Simulation summary

We ran r2SCAN meta-GGA on K6FeCrS6 (Cm) and found that its heat of formation is -1.23 eV atom⁻¹.